First-principles data

a free-standing (01-11) film of 6 cation layers cut from hexagonal (P-3m1) La2O3 (indexed on a 3.9 × 3.9 × 6.1 Å cell, bare) was studied in HSE06 on r2SCAN+rVV10 geometries (remark: this method missed its lab check; the k-mesh can miss a band edge), where its ionisation energy I from bulk E_v (mean of top and bottom faces) equals 5.87 eV. gaseous InBr2I⁻ (doublet, anion of: dibromoiodoindium) was studied in ωB97X-D3(BJ), where its charge on the In atom from Hirshfeld population analysis (HPA) equals 0.17 e, its q_Hirshfeld per Br atom equals -0.40 e, its charge on the I atom from Hirshfeld population analysis (HPA) equals -0.37 e, its Hirshfeld spin population on the In atom equals 0.61, its Hirshfeld spin population on each Br atom equals 0.12 and its Hirshfeld spin population on the I atom equals 0.15.